Calculated properties

Q: What does AMSET without the carriers' screening of phonons (r2SCAN's bands fitted to HSE06's, with spin-orbit coupling) give for ordered ZnTe₀.₅S₀.₅ (I-42d) (temperature: 600, bands: hse06, carriers: holes, doping: 19)?
A: The AMSET-calculated hole mobility μh at 600 K is 13 cm² V⁻¹ s⁻¹, the AMSET-calculated p-type mobility at 600 K along the axis with the second-highest mobility is 11 cm² V⁻¹ s⁻¹, the polar optical phonon (POP) fraction of intrinsic hole scattering at 600 K is 96 %, the Fröhlich scattering rate for holes in the pristine material at 600 K is 148.9 per ps, the μp from AMSET at 600 K and 10¹⁹ holes/cm³ is 11 cm² V⁻¹ s⁻¹ and the hole conductivity σp from AMSET (10¹⁹ holes/cm³, 600 K) is 17 S/cm.

Q: What does AMSET without the carriers' screening of phonons (r2SCAN's bands fitted to HSE06's, with spin-orbit coupling) give for PbCu₂O₂ (C2/c) (temperature: 600, bands: hse06, carriers: holes, doping: 19)?
A: The AMSET-calculated hole mobility μh at 600 K is 1 cm² V⁻¹ s⁻¹, the AMSET-calculated p-type mobility at 600 K along the axis with the second-highest mobility is 1 cm² V⁻¹ s⁻¹, the polar optical phonon (POP) fraction of intrinsic hole scattering at 600 K is 95 %, the Fröhlich scattering rate for holes in the pristine material at 600 K is 479.9 per ps, the μp from AMSET at 600 K and 10¹⁹ holes/cm³ is 1 cm² V⁻¹ s⁻¹ and the hole conductivity σp from AMSET (10¹⁹ holes/cm³, 600 K) is 2 S/cm.

Task: estimate the AMSET without the carriers' screening of phonons (r2SCAN's bands fitted to HSE06's, with spin-orbit coupling) result for Te₂Se₃Br (P-1).
Answer: AMSET-calculated hole mobility μh at 600 K 4 cm² V⁻¹ s⁻¹, maximum p-type power factor at 600 K from AMSET 4.4 μW/(cm K²), Seebeck coefficient calculated with AMSET at 600 K and a hole concentration of 10¹⁹ cm⁻³ 463 μV K⁻¹, maximum p-type thermoelectric figure of merit at 600 K (assumed κL) 0.24, AMSET-calculated p-type mobility at 600 K along the axis with the second-highest mobility 3 cm² V⁻¹ s⁻¹ and Fröhlich scattering rate for holes in the pristine material at 600 K 439.8 per ps

Q: What does AMSET without the carriers' screening of phonons (r2SCAN's bands fitted to HSE06's, with spin-orbit coupling) give for CuAlTe2 (I-42d)?
A: The AMSET-calculated hole mobility μh at 600 K is 63 cm² V⁻¹ s⁻¹, the maximum p-type power factor at 600 K from AMSET is 23.7 μW/(cm K²), the Seebeck coefficient calculated with AMSET at 600 K and a hole concentration of 10¹⁹ cm⁻³ is 378 μV K⁻¹, the maximum p-type thermoelectric figure of merit at 600 K (assumed κL) is 0.80, the AMSET-calculated p-type mobility at 600 K along the axis with the second-highest mobility is 61 cm² V⁻¹ s⁻¹ and the Fröhlich scattering rate for holes in the pristine material at 600 K is 45.6 per ps.

Q: What does AMSET without the carriers' screening of phonons (r2SCAN's bands fitted to HSE06's, with spin-orbit coupling) give for In₂Sb₄S₉ (P-3c1)?
A: The AMSET-calculated hole mobility μh at 600 K is 15 cm² V⁻¹ s⁻¹, the maximum p-type power factor at 600 K from AMSET is 4.6 μW/(cm K²), the Seebeck coefficient calculated with AMSET at 600 K and a hole concentration of 10¹⁹ cm⁻³ is 314 μV K⁻¹, the maximum p-type thermoelectric figure of merit at 600 K (assumed κL) is 0.23, the AMSET-calculated p-type mobility at 600 K along the axis with the second-highest mobility is 11 cm² V⁻¹ s⁻¹ and the Fröhlich scattering rate for holes in the pristine material at 600 K is 180.2 per ps.

Q: What does AMSET without the carriers' screening of phonons (r2SCAN's bands fitted to HSE06's, with spin-orbit coupling) give for orthorhombic germanium selenide (temperature: 600, bands: hse06, carriers: holes, doping: 19)?
A: The AMSET-calculated hole mobility μh at 600 K is 58 cm² V⁻¹ s⁻¹, the AMSET-calculated p-type mobility at 600 K along the axis with the second-highest mobility is 74 cm² V⁻¹ s⁻¹, the polar optical phonon (POP) fraction of intrinsic hole scattering at 600 K is 93 %, the Fröhlich scattering rate for holes in the pristine material at 600 K is 72.1 per ps, the μp from AMSET at 600 K and 10¹⁹ holes/cm³ is 50 cm² V⁻¹ s⁻¹ and the hole conductivity σp from AMSET (10¹⁹ holes/cm³, 600 K) is 81 S/cm.

Q: What does AMSET without the carriers' screening of phonons (r2SCAN's bands fitted to HSE06's, with spin-orbit coupling) give for NbSe2I2 (C2/m)?
A: The AMSET-calculated hole mobility μh at 600 K is 4 cm² V⁻¹ s⁻¹, the maximum p-type power factor at 600 K from AMSET is 5.2 μW/(cm K²), the Seebeck coefficient calculated with AMSET at 600 K and a hole concentration of 10¹⁹ cm⁻³ is 537 μV K⁻¹, the maximum p-type thermoelectric figure of merit at 600 K (assumed κL) is 0.29, the AMSET-calculated p-type mobility at 600 K along the axis with the second-highest mobility is 5 cm² V⁻¹ s⁻¹ and the Fröhlich scattering rate for holes in the pristine material at 600 K is 139.8 per ps.

Q: What does AMSET without the carriers' screening of phonons (r2SCAN's bands fitted to HSE06's, with spin-orbit coupling) give for zirconium disulfide (P-3m1)?
A: The AMSET-calculated hole mobility μh at 600 K is 11 cm² V⁻¹ s⁻¹, the Seebeck coefficient calculated with AMSET at 600 K and a hole concentration of 10¹⁹ cm⁻³ is 379 μV K⁻¹, the AMSET-calculated p-type mobility at 600 K along the axis with the second-highest mobility is 4 cm² V⁻¹ s⁻¹, the Fröhlich scattering rate for holes in the pristine material at 600 K is 236.3 per ps, the polar optical phonon (POP) fraction of intrinsic hole scattering at 600 K is 92 % and the hole conductivity σp from AMSET (10¹⁹ holes/cm³, 600 K) is 15 S/cm.

Task: estimate the AMSET without the carriers' screening of phonons (r2SCAN's bands fitted to HSE06's, with spin-orbit coupling) result for Bi₃InTe₆ (R3m).
Answer: AMSET-calculated hole mobility μh at 600 K 56 cm² V⁻¹ s⁻¹, maximum p-type power factor at 600 K from AMSET 4.3 μW/(cm K²), Seebeck coefficient calculated with AMSET at 600 K and a hole concentration of 10¹⁹ cm⁻³ 78 μV K⁻¹, maximum p-type thermoelectric figure of merit at 600 K (assumed κL) 0.16, AMSET-calculated p-type mobility at 600 K along the axis with the second-highest mobility 65 cm² V⁻¹ s⁻¹ and Fröhlich scattering rate for holes in the pristine material at 600 K 98.5 per ps

Q: What does AMSET without the carriers' screening of phonons (r2SCAN's bands fitted to HSE06's, with spin-orbit coupling) give for Zn3Te2Se (Cc)?
A: The AMSET-calculated hole mobility μh at 600 K is 24 cm² V⁻¹ s⁻¹, the maximum p-type power factor at 600 K from AMSET is 12.2 μW/(cm K²), the Seebeck coefficient calculated with AMSET at 600 K and a hole concentration of 10¹⁹ cm⁻³ is 381 μV K⁻¹, the maximum p-type thermoelectric figure of merit at 600 K (assumed κL) is 0.51, the AMSET-calculated p-type mobility at 600 K along the axis with the second-highest mobility is 21 cm² V⁻¹ s⁻¹ and the Fröhlich scattering rate for holes in the pristine material at 600 K is 110.7 per ps.

Q: What does AMSET without the carriers' screening of phonons (r2SCAN's bands fitted to HSE06's, with spin-orbit coupling) give for scandia (R-3c)?
A: The AMSET-calculated hole mobility μh at 600 K is 1 cm² V⁻¹ s⁻¹, the maximum p-type power factor at 600 K from AMSET is 5.4 μW/(cm K²), the Seebeck coefficient calculated with AMSET at 600 K and a hole concentration of 10¹⁹ cm⁻³ is 643 μV K⁻¹, the maximum p-type thermoelectric figure of merit at 600 K (assumed κL) is 0.31, the AMSET-calculated p-type mobility at 600 K along the axis with the second-highest mobility is 1 cm² V⁻¹ s⁻¹ and the Fröhlich scattering rate for holes in the pristine material at 600 K is 421.4 per ps.

Q: What does AMSET without the carriers' screening of phonons (r2SCAN's bands fitted to HSE06's, with spin-orbit coupling) give for Cu₂BeGeS₄ (I-4) (temperature: 600, bands: hse06, carriers: holes, doping: 19)?
A: The AMSET-calculated hole mobility μh at 600 K is 26 cm² V⁻¹ s⁻¹, the AMSET-calculated p-type mobility at 600 K along the axis with the second-highest mobility is 24 cm² V⁻¹ s⁻¹, the polar optical phonon (POP) fraction of intrinsic hole scattering at 600 K is 97 %, the Fröhlich scattering rate for holes in the pristine material at 600 K is 71.4 per ps, the μp from AMSET at 600 K and 10¹⁹ holes/cm³ is 17 cm² V⁻¹ s⁻¹ and the hole conductivity σp from AMSET (10¹⁹ holes/cm³, 600 K) is 27 S/cm.